At the HSE06 on r2SCAN geometries level, an O atom (bonded to 3 Ga; 3.18 Å from the defect) at an O vacancy holding two H (charge +2; as one H on metal and a hydroxyl; the missing O was bonded to 1 In and 2 Ga; nearest metals Ga at 1.6 Å, Ga at 2.0 Å, In at 2.6 Å, Ga at 3.2 Å and Ga at 3.3 Å) in amorphous indium gallium zinc oxide with an atomic ratio of In:Ga:Zn = 1:4:1 (remark: such values missed their lab check; a learned potential made the glass) shows a NQCC C_Q for ¹⁷O of 5.32 MHz.
According to LAK on r2SCAN geometries, an In atom (with a share of the trapped electrons; neighbours O at 2.11, 2.19, 2.34 and 2.43 Å; H at 2.22 Å; nearest metal Ga at 2.60 Å; 2.13 Å from the defect) at an O vacancy holding one H (charge -1; as H on metal; the missing O was bonded to 1 In, 1 Ga and 1 Zn; nearest metals Ga at 1.7 Å, In at 2.1 Å, Zn at 2.5 Å, Ga at 2.9 Å and Ga at 3.1 Å) in amorphous indium gallium zinc oxide with an atomic ratio of In:Ga:Zn = 1:2:1 (remark: such values missed their lab check, which had only other elements; a learned potential made the glass; it may ionize in a larger cell; metals trap two of the electrons, and in HSE06 such forms are almost never as stable as charge +1) has a nuclear quadrupole interaction constant C_Q(¹¹⁵In) of -382 MHz and an asymmetry parameter η of the electric field gradient tensor of 0.32.
At the ωB97M-V//ωB97X-D3(BJ) level, gaseous HfF3(thf) (name: trifluoro(tetrahydrofuran)hafnium) (remark: not checked against measurements) shows an adiabatic IP of 5.31 eV.
At the rev-vdW-DF2//r2SCAN+rVV10 level, the reaction Ru(chd)(CO)3 → C9H7O3Ru* + H* (by C-H scission; Ru(chd)(CO)3 = tricarbonyl(1,3-cyclohexadiene)ruthenium) at a full inhibitor layer of 3-hexyne (bound by hexyne → C6H9* + ½ H2; 3.2 per nm²) on bare Ru(0001) (1.57 nm² cell) (remark: not checked against measurements; a product has no bond to the surface, and might desorb; the inhibitors move aside, over an unknown barrier) shows an adsorbed-product state energy with respect to the isolated reactants of 0.69 eV.
At the r2SCAN with semicore states level, an O atom (bonded to 2 Ga at 1.78 Å) in a-GaZnO (Ga:Zn = 1:1) (non-defective cell, melt-quench realization 1) (remark: such values missed their lab check; a learned potential made the glass) shows a NQCC C_Q for ¹⁷O of -4.99 MHz.
According to a collision-limit estimate on ωB97M(2)//PBE0-D3(BJ), the gas-phase reaction HfF2Cl2 → HfFCl2 + F (remark: not checked against measurements) has a maximum possible log10 k∞ at 200 °C, k∞ in s⁻¹ of -55.2, a maximum possible log10 k∞ at 300 °C, k∞ in s⁻¹ of -42.6 and a maximum possible log10 k∞ at 400 °C, k∞ in s⁻¹ of -33.8.
According to HSE06 at r2SCAN's lattice, the hydrogen-silicon pair (H_i–Si_C) in diamond (carbon) (charge +1, C1 symmetry, local vibrational mode: the highest of 2, an asymmetric C-H-C stretch) (remark: rough, as the stretch pulls hard on its neighbours) has a vibrational wavenumber in the harmonic approximation using a cell with 96 sites and a single k point of 2979 cm-1.
According to B2GP-PLYP-D3(BJ)//ωB97X-D3(BJ), the gas-phase electron-impact dissociative ionization e + ReO2Cl3 → ReOCl3⁺ + O + 2e (remark: not checked against measurements) has a 0 K thermochemical limit for the reaction of 13.56 eV.
At the r2SCAN+rVV10//rev-vdW-DF2 level, atomic B adsorbed on Rh(111) precovered with 13.9 F per nm² (1.01 nm² cell) (remark: the same calculation in rev-vdW-DF2 missed its lab check on clean surfaces; the slab's lower magnetic state isn't used) shows an E_form using BH3 gas and H2 gas as references of 0.36 eV and a change in E_ads with respect to the pristine surface (positive = less strongly bound) of 1.79 eV.
At the r²SCAN level, an O atom (bonded to 1 In, 1 Ga and 1 Zn; 1.97 Å from the defect) at interstitial H (charge -1; as a hydroxyl; nearest metals In at 2.6 Å, Zn at 2.7 Å, In at 2.7 Å, Ga at 3.0 Å and Ga at 3.1 Å) in low-density non-crystalline InGaZnO4 (mass density 4.75 g/cm³) (remark: such values missed their lab check; a learned potential made the glass; metals trap two of the electrons, and in HSE06 such forms are almost never as stable as charge +1) shows a NQCC C_Q for ¹⁷O of 4.84 MHz and an asymmetry parameter η of the electric field gradient tensor of 0.59.
At the transition-state theory on optB88-vdW//r2SCAN+rVV10 level, (ethylcyclopentadienyl)(pyrrolyl)ruthenium adsorbed on a full inhibitor layer of acetic acid (bound by AcOH + NH2* → C2H3O2* + NH3; 4.3 per nm²) on amorphous Si3N4 with surface densities of 4.3 NH2 and 4.3 NH per nm² (1.16 nm² periodic slab, gas held at 10 Pa) (remark: not checked against measurements; one patch of a glass that a learned potential made; the slab has a lower form; with estimated vibrations) shows a base-10 logarithm of the equilibrium fractional coverage of the intact adsorbate at 250 °C, without reactions of -4.8.
According to HSE06 on r2SCAN geometries, an O atom (bonded to 3 Ga; 2.69 Å from the defect) at interstitial H (charge -1; as a hydroxyl; nearest metals Ga at 2.3 Å, Ga at 2.5 Å, Ga at 2.6 Å, Ga at 2.9 Å and Ga at 3.2 Å) in glassy Ga2O3 (remark: such values missed their lab check; a learned potential made the glass; metals trap two of the electrons, and in HSE06 such forms are almost never as stable as charge +1; includes a lasting rearrangement of the glass) has a NQCC C_Q for ¹⁷O of 5.91 MHz.
According to PBE0-D3(BJ), the gas-phase reaction Al(N(CH3)2)2(MeCp) → Al(N(CH3)2)2 + MeCp (remark: not checked against measurements) has a molar enthalpy of reaction at 298 K of 302.3 kJ/mol and a ΔS_rxn (298 K, 1 bar) of 204 J/(mol K).
At the scalar-relativistic MP2 level, a pair of neutral V and Nb atoms in vacuum (head-on impact, CM-frame energies, lowest electronic state obtained) (remark: not checked against measurements) shows a distance of closest approach at 100 eV of 0.991 Å, a distance of closest approach at 1000 eV of 0.580 Å and a distance of closest approach at 3000 eV of 0.4005 Å.
According to rev-vdW-DF2//r2SCAN+rVV10, PH3 adsorbed on Ge(100)-(2×1), with one OH and one H on each dimer, and every OH on the same side of the row (coverage 0.78 per nm², intact) (remark: not checked against measurements) has an Ead (negative values indicate attraction to the surface) of -0.33 eV.
At the HSE06 on r2SCAN geometries level, a Zn atom (neighbours O at 1.97, 1.98, 2.01 and 2.02 Å; nearest metal Zn at 3.03 Å; 2.3 Å from the defect) at an O vacancy holding two H (charge +1; as two H on metals; the missing O was bonded to 2 Ga and 1 Zn; nearest metals Ga at 1.7 Å, Zn at 1.8 Å, Ga at 2.9 Å, Zn at 3.5 Å and Zn at 3.5 Å) in a-GaZnO (Ga:Zn = 1:5) (remark: a learned potential made the glass; this form is never the stable one in HSE06) shows a s contribution to the local spin moment in the PAW sphere of -0.004 electrons, a l = 1 projected spin population in the atom's PAW augmentation sphere of -0.004 electrons and a l = 2 spin population in the atom's PAW augmentation sphere of 0.008 electrons.
According to r2SCAN+rVV10, a 3-atom Rh cluster on α-cristobalite SiO2(101) with 4.9 Si-H per nm² (lowest form found, including any reaction with the surface) (remark: this method missed its lab check; it reacts with the surface, and a lower structure may well be missing) has an energy gain per atom on clustering of isolated adatoms (positive if clustering is favorable) of 0.99 eV, an energy per atom relative to the bulk metal of 2.16 eV and an Eb/n relative to isolated gas-phase atoms (positive = bound) of 3.62 eV.
According to ωB97M-V/SMD//B3LYP-D4 with no outer waters, [GaCl6]³⁻(aq) (singlet state, octahedral geometry) has an intrinsic atomic orbital (IAO) charge of the Ga atom of 0.61 e and a mean partial charge per chlorine ligand in the intrinsic atomic orbital basis of -0.60 e.
At the harmonic transition-state theory on optB88-vdW//rev-vdW-DF2 level, scission of surface-bound Ti(NH2)F4 into surface-bound TiF4 and NH2 on the N/Ti termination of TiN(100) (remark: the same calculation in rev-vdW-DF2 missed its lab check on barriers) shows a 200 °C forward rate constant, log10(k/s⁻¹) of -0.2, a 300 °C forward rate constant, log10(k/s⁻¹) of 2.1, a 400 °C forward rate constant, log10(k/s⁻¹) of 3.7 and a log10 of the reverse rate constant in s⁻¹ at 300 °C, per site at unit coverages of 5.4.
According to harmonic transition-state theory on rev-vdW-DF2, the reaction cyclo[CH2CH2CHCHCH]* → CpH* + H* on Si-terminated TiSi(210) (axes b < c < a) (remark: this method missed its lab check on barriers) has a 200 °C forward rate constant, log10(k/s⁻¹) of 7.6, a 300 °C forward rate constant, log10(k/s⁻¹) of 8.5, a 400 °C forward rate constant, log10(k/s⁻¹) of 9.1 and a log10 of the reverse rate constant in s⁻¹ at 300 °C, per site at unit coverages of 9.0.
At the RPBE + defect scattering theory level, YSi (yttrium monosilicide) in Cmcm (remark: not checked against measurements; it's magnetic in only some functionals) shows a Δρ0 per at.% excess Y, Si-vacancy-compensated, dilute limit of 139 uOhm cm.
At the PBE0-D3(BJ)//ωB97X-D3(BJ) level, the gas-phase dissociative ionization e⁻ + n-C3F7OCH3 → C2F5 + CH3OCF2⁺ + 2 e⁻ (parent molecule: heptafluoropropyl methyl ether) shows a 0 K thermochemical limit for the reaction of 10.90 eV.
According to LDA, polar orthorhombic (Pca21) HfO2 with In on 6.25% of the cation sites and Nb on 6.25% of the cation sites (stress-free, one quasi-random Hf28In2Nb2O64 cell, single domain, axis 1 the long one and 3 along the polarization as counted from fluorite) (remark: not checked against measurements) has a piezoelectric tensor component d33 of -2.5 pm/V, a piezoelectric tensor component d31 of -2.3 pm/V, a piezoelectric tensor component d32 of -1.6 pm/V, a piezoelectric tensor component d15 of -2.0 pm/V, a piezoelectric tensor component d24 of 7.8 pm/V and a thin-film piezoelectric coefficient d33,f along c, substrate-clamped of -3.81 pm/V.
At the r2SCAN-D4/SMD//B3LYP-D4 with no outer waters level, the aqueous conversion of [ScF5(H2O)]²⁻ (octahedral, singlet) to [ScF5]²⁻ (trigonal bipyramidal, singlet) (balanced with H2O(l)) (remark: not checked against measurements) shows a ΔG° at 25 °C of 2.4 kJ/mol.